First-principles data

## SrYSe2F (space group P4/nmm), (101) surface, 7.8-Å-thick slab
HSE03 results
computed lowest direct bandgap: 1.985 eV

## SnGeSeTe (space group Pm)
HSE06@PBE results
computed lowest direct bandgap: 1.037 eV